Calculated properties

[HSE06 with spin-orbit coupling] SbOI (Cmce, orthorhombic): excess of the least direct gap over the band gap by HSE06 with spin-orbit coupling = 0.12 eV, narrowing of HSE06's band gap by spin-orbit coupling = 0.15 eV
[HSE06] RbBiO2 (C2/c, monoclinic): calculated band gap = 3.06 eV
[r²SCAN] La3NiPt4 (P-6, hexagonal): volume = 21.8 Å³/atom
[r2SCAN+rVV10] Tl2Se3Cl2 (C2, monoclinic): calculated least direct gap = 1.94 eV